Compound, Symmetry, Case, Method, Remark, Result, measured
4H-SiC, P63mc, "N on C's site, 4H polytype, hexagonal (h) C site, charge +1, no free-carrier scattering, 1e20 defects/cm³", r2SCAN + T-matrix and Boltzmann transport, this method missed its lab check on dopants that give free carriers; the defect's scattering is probably a little low, average phonon-defect scattering rate at 2 THz 0.0028 ns⁻¹; average phonon-defect scattering rate at 3 THz 0.015 ns⁻¹; average phonon-defect scattering rate at 4 THz 0.052 ns⁻¹; average phonon-defect scattering rate at 6 THz 0.33 ns⁻¹; average phonon-defect scattering rate at 8 THz 1.7 ns⁻¹; average phonon-defect scattering rate at 12 THz 11 ns⁻¹, -
"freestanding (100)-oriented ZrO2 thin film 2 cation layers thick, cut from the ferroelectric orthorhombic Pca2_1 phase", -, "polar c axis, bare surfaces", HSE06 on r2SCAN+rVV10 geometries, "not checked against measurements; the film left that phase as it relaxed, and what it became depends on the search; the k-mesh can miss a band edge", ionization energy averaged over both surfaces 8.37 eV; E_vac − E_CBM averaged over both faces 3.09 eV; theoretical band gap E_g (counting any surface states) 5.28 eV, -
AlN, P63mc, "Al-site Sn at an IDB* on the (10-10) plane, charge state +1", r²SCAN, -, "QTAIM charge of Sn in the site adjacent to the fault plane 2.06 e; distance between tin and its closest atom, for Sn on the site nearest the fault plane 2.012 Å; Bader charge of Sn far from the fault 2.06 e; d_NN(Sn) far from the fault 2.027 Å", -
amorphous InGaZnO4 with a surface OH density of 6.9 nm⁻², -, "surface Ga atom (bonded to 4 O, and to N of the adsorbate; 0.7 Å below the adsorbate-free surface's top heavy atom) beside intact adsorbed HfCp(NMe2)3, θ = 0.86 nm⁻²", PBEsol ΔSCF on r2SCAN+rVV10 geometries, "its lab check passed, but had no case like this; one small patch, and a learned potential made the glass; the surface is metastable, as it has a lower form", Ga 2p3/2 core-level shift with respect to the substrate line 0.06 eV, -
6-atom Ni cluster on α-cristobalite SiO2(101) at 4.9 F nm⁻², -, no chemical reaction with the support, HSE06+D3(BJ)//r2SCAN+rVV10, the same calculation in r2SCAN+rVV10 missed its lab check; rests on an intact structure that is metastable against reacting with the surface; the flat form isn't level, energy of the heaped or upright form less the flat-lying form -0.89 eV, -
clean NiSi(010) surface (indexed in Pnma with b as the shortest axis), -, "C atom (bonded to H and 2 C, and to Ni of the surface) of intact adsorbed thiophene, θ = 0.89 nm⁻²", RPBE ΔSCF on r2SCAN+rVV10 geometries, "not checked against measurements; the thin slab distorts; the surface is metastable, as it has a lower form", "core-level C 1s binding-energy shift (relative to C bonded to H and 2 C in gaseous thiophene, after adding the adsorbate-free surface's work function) -1.21 eV", -
the gas-phase reaction W(NEtMe)5 → WH(NEtMe)4 + MeN=CHMe, -, -, PBE0-D3(BJ), -, absolute value of the TS imaginary frequency 328 cm^-1; C-H distance of the breaking bond at the TS 1.838 Å; W-N distance of the breaking bond at the TS 2.322 Å; forming W-H bond length in the transition state 1.835 Å, -
Σ57 (227)[1-10] symmetric tilt grain boundary in fcc Cu, -, -, r²SCAN, a lower structure may exist, "radius of the largest interstitial hole, to the nearest nucleus 1.92 Å", -
OZn, -, "Li at the Zn position, charge state -1", r²SCAN, "such values missed their lab check, which had only other elements", "ΔE_B(Zn 2p) relative to the perfect crystal (initial state, mean of 2 atoms 3.1 Å from the defect centre) -0.51 eV; ΔE_B(Zn 2p) relative to the perfect crystal (initial state, mean of 10 atoms 3.2 Å from the defect centre) -0.49 eV", -
gaseous SiMeCl, -, name: chloro(methyl)silicon, PBE0-D3(BJ)//ωB97X-D3(BJ), not checked against measurements, ionization energy without geometry relaxation 8.82 eV; first adiabatic ionization energy 8.40 eV; vertical electron affinity 0.76 eV; vertical detachment energy of the anion 1.11 eV, -
the gas-phase reaction Hf(CH3)2Cp2 + Si(NH2)4 → Hf(NHSi(NH2)3)(CH3)2Cp + CpH, -, second reactant: a molecular model of an amino group; surface modeled: silicon nitride, ωB97M-V//ωB97X-D3(BJ), "not checked against measurements; the new group bends back onto the metal, which a surface may not allow", heat of reaction ΔH at 298 K 41.6 kJ/mol; ΔG of reaction at 100 °C and 1 bar 36.8 kJ/mol; ΔG of reaction at 200 °C and 1 bar 36.4 kJ/mol; ΔG of reaction at 300 °C and 1 bar 36.2 kJ/mol; ΔG of reaction at 400 °C and 1 bar 36.1 kJ/mol, -
Mg4P6Rh7, Im-3m, r2SCAN lattice parameters and atomic positions, LAK + Boltzmann transport with a constant mean free path, the same calculation in r2SCAN missed its lab check, "295 K Hall concentration (unsigned, from the mean Hall coefficient) 0.577 ×10²² cm⁻³; Hall mobility μ_H at 295 K per nanometer of mean free path 3.47 cm²/(V s)", -
La on Hf's site in a stack of monoclinic HfO2(010) between TiN(001) electrodes with 3.7 more O per nm², -, "10.8 Å from the electrode's outer plane at interface 2, in the monoclinic HfO2, at a site bonded to 7 O, 9.4×10¹³ per cm²", HSE06, one site in one model, "equilibrium defect charge state at the electrode's Fermi level -1 e; number of electrons the electrode gains from the defect, from Bader analysis -0.41; nearest-neighbour distance of the La atom (La–O) 2.24 Å; Bader charge of the La atom 2.18 e", -
HCHO on the (111) surface of rhodium, -, -, r2SCAN+rVV10//rev-vdW-DF2, the same calculation in rev-vdW-DF2 missed its lab check on binding energies; the slab's lower magnetic state isn't used, harmonic Gibbs free energy of adsorption at 10 Pa and 200 °C -0.09 eV; harmonic Gibbs free energy of adsorption at 10 Pa and 300 °C 0.17 eV; harmonic Gibbs free energy of adsorption at 10 Pa and 400 °C 0.43 eV, -
reaction Al(MeCp)(CH3)2* → Al(MeCp)(CH3)* + CH3* on Al/Sc-terminated Al3Sc(111), -, -, RPBE//rev-vdW-DF2, -, E_a from the adsorbed reactant 0.49 eV; saddle-point energy with respect to the gaseous reactant 0.47 eV, -
bare Mo(110), -, "N atom (bonded to N and O, and to 2 Mo of the surface) of intact adsorbed N2O, coverage 0.89 per nm²", PBEsol ΔSCF on r2SCAN+rVV10 geometries, "at best metastable, as a reacted form is lower", "binding energy of the N 1s photoemission line (zero at the Fermi level, calibrated using one measured line) 400.07 eV", -
CdTe, F-43m, "γ-line for a rigid shift of 1/2[1-10] on the (111) plane, shuffle plane, 3% compression along the slip-plane normal, work done against that constant stress included", HSE06 on r2SCAN geometries, not checked against measurements, unstable stacking fault energy γ_usf with relaxation only normal to the slip plane 495 mJ/m², -
h-BN, P63/mmc, S at the N position, G₀W₀@r2SCAN + r2SCAN+rVV10 relaxation energies, the host's gap may be too narrow; not converged with the cell's size; not checked against measurements, (0/+1) thermodynamic transition level above the valence band edge 4.36 eV; (-1/0) thermodynamic transition level above the valence band edge 4.75 eV, "BN (cubic, F-43m): defect level below the conduction band = 0.32 eV (single crystal, for S, donor, activation energy)"
Au⁻ production from gas-phase AuI by electron attachment with I atom loss, -, -, r2SCAN-D4//ωB97X-D3(BJ), "not checked against measurements; includes a large, rough spin-orbit shift", thermochemical threshold at 0 K 0.18 eV, -
sapphire (Al2O3), -, "Ru at an interstitial site, M_tot = 1 μ_B at q = +1, M_tot = 2 μ_B at q = 0", DD-r2SCAN, the spin is unsure; such values missed their lab check, "E_em^vert (e⁻ capture, initial q = +1) 1.18 eV; E_abs for electron photoemission to the conduction band from q = 0 (vertical) 4.59 eV; photon energy of vertical emission on hole capture at charge 0, if radiative 5.56 eV; vertical hole photoionization energy of the defect in charge state +1 8.97 eV", -
Si2N2O on (001) silicon, -, "Si dangling bond (backed by three Si, a centre of the Pb family) near the interface, 0.8 Å into the Si from interface 1, total charge 0, reaction: Si-H + H′2 → Si-H′ + HH′", HSE06, one path at one site in one model; this method missed its lab check, energy barrier from the initial state to the transition state 2.41 eV; energy of the transition state relative to the final state 2.51 eV; energy change of the reaction (products minus reactants) -0.11 eV, -
polar Pca2₁ ZrO2 with cation-site Sc and anion-site F fractions of 6.25% and 3.12% respectively, -, "zero pressure, single Zr30Sc2O62F2 SQS realization, lowest switching path found with all atoms free to move independently, 32 f.u.", r2SCAN+rVV10, -, V‡ per cation site 33.53 Å³; theoretical band gap E_g (at the transition state) 4.34 eV, -
Ni3Si5Y2, Ibam, "DFT-r2SCAN optimised structure, c_0 < a_0 < b_0", r2SCAN+SOC, -, areal ballistic conductance for transport normal to the (001) plane 0.353 ×10¹⁵ S/m²; areal ballistic conductance for transport normal to the (100) plane 0.243 ×10¹⁵ S/m²; areal ballistic conductance for transport normal to the (010) plane 0.319 ×10¹⁵ S/m²; areal ballistic conductance for transport normal to the (110) plane 0.280 ×10¹⁵ S/m²; areal ballistic conductance for transport normal to the (101) plane 0.326 ×10¹⁵ S/m²; areal ballistic conductance for transport normal to the (011) plane 0.353 ×10¹⁵ S/m², -
diffusion of the interstitial O along the Σ3 (111)[1-10] symmetric tilt grain boundary in CsCl-type RuAl, -, -, PBEsol, not checked against measurements, "E_m along [1-10] 1.30 eV; E_m along [11-2] 1.30 eV; excess migration barrier over bulk for the easiest direction -0.08 eV; migration barrier in the easiest direction minus the bulk's, plus the segregation energy -0.97 eV", -
reaction TiF4* + SiH3* → TiF3* + SiH3F* on Si-terminated C49-TiSi2(021) (axes a < c < b), -, -, RPBE//rev-vdW-DF2, "only an estimate, as no saddle converged; further bonds break past the saddle", energy barrier measured from the isolated adsorbed reactants 0.84 eV, -
the aqueous oxidation of the Ga-As bond of GaCl2(H2O)-AsH2 (a cluster model of GaAs) by Br2, -, "3 further explicit waters, etchant at 1 mol/L, multistep oxidation", ωB97M-V/SMD//B3LYP-D4, "this method missed its lab check; the metal has fewer neighbors than in many solids, so may react far more easily than its film; the metal may hold too few waters; ωB97M-V's barriers on metals are below measured ones", Gibbs free energy of activation ΔG‡ at 25 °C for the greatest climb from the reactants or any previously reached minimum 107.6 kJ/mol; log10 of the reaction rate per bond in 1/s from the Eyring equation at 25 °C with 1 M etchant -6.1, -
"N2H4/m-HfO2(-111) adsorption system, fluorinated surface with 18.3 fluorine atoms/nm²", -, "coverage 0.76 × 10¹⁴ cm⁻², molecular state", r2SCAN+rVV10, "the surface is metastable, as it has a lower form; a bond of the surface opens", "min. d(N–Hf), adsorbate N to surface Hf 2.42 Å; shortest N-H···F hydrogen bond length, from adsorbate H to acceptor F 1.73 Å; maximum adsorption-induced N–N bond length change 0.019 Å; largest Δd(N-H) on adsorption 0.011 Å", -
adsorbate-free Si(001)-(2×1), -, "reaction H2O(g) → OH* + H* (dissociative adsorption) at neighbouring atoms of two dimers in one row (bare Ge and bare Ge), surface cell area 2.36 nm²", r2SCAN+rVV10, "a state with two lone dangling bonds may have a lower, spin-polarized form", "O–Ge distance for the bond formed in the reaction, in the product 1.80 Å; H–Ge distance for the bond formed in the reaction, in the product 1.53 Å", -
solid Al(C2H6Te)Br3 (C2H6Te has SMILES C[Te]C), -, "molecular crystal, space group Pbcm, 4 formula units per primitive cell", r2SCAN+rVV10//rev-vdW-DF2, the same calculation in rev-vdW-DF2 missed its lab check on differences between like compounds, electronic sublimation energy (no vibrational corrections) 108.2 kJ/mol; subl. enthalpy (298 K) 103.1 kJ/mol, -
In2O3 bulk phase, Ia-3, etch reaction 1/2 In2O3(s) + 3 CF3COOH(g) → In(CF3COO)3(g) + 1.5 H2O(g), HSE06-D3(BJ)//r2SCAN+rVV10, only r2SCAN+rVV10 has a lab check's verdict, "overall reaction energy, normalised to the number of atoms removed 0.54 eV", -
polar orthorhombic (Pca21) HfO2 with Mg on 3.12% of the cation sites and compensating vacancies on 1.56% of the O sites, -, "(111) film at 0% biaxial strain, one quasi-random Hf31MgO63 cell, uniform polarization reversal through the tetragonal structure", r²SCAN, the same calculation in r2SCAN+rVV10 missed its lab check; the tetragonal structure is distorted; real films switch at far lower fields, "intrinsic coercive field from max. dE/dP along the path, forward switching 17.4 MV/cm; intrinsic coercive field for backward switching, from the steepest slope of the energy path 14.8 MV/cm", -
reaction Al(CH3CH(CH2)CH3)3Cl* + Ni(tmeda)Cl* → Ni(CH3CH(CH2)CH3)(tmeda)Cl* + Al(CH3CH(CH2)CH3)2Cl* on Al/Ni-terminated NiAl(110), -, tmeda: tetramethylethylenediamine, RPBE//rev-vdW-DF2, "only an estimate, as no saddle converged; further bonds break past the saddle", energy barrier measured from the isolated adsorbed reactants 2.47 eV, -